DFT results

| Crystal | Case | Functional | Remark | log10 of the first-order rate constant for desorption of the gaseous product in s⁻¹ at 250 °C |
|---|---|---|---|---|
| a-SiO2 (4.1 OH/nm²) | reaction O-H* + Ru(EtCp)2 → O-Ru(EtCp)* + EtCpH (Ru(EtCp)2 = bis(ethylcyclopentadienyl)ruthenium) at a full inhibitor layer of trimethoxy(phenyl)silane (bound by SiPh(OMe)3 + H* → SiC8H11O2* + CH4O; 2.1 per nm²), less one molecule per cell,, 1.45 nm² cell, gas at 10 Pa | transition-state theory on optB88-vdW//r2SCAN+rVV10 | not checked against measurements; one patch of a glass that a learned potential made; the reference layer relaxed to a lower form; the slab has a lower form; with estimated vibrations | 0.7 |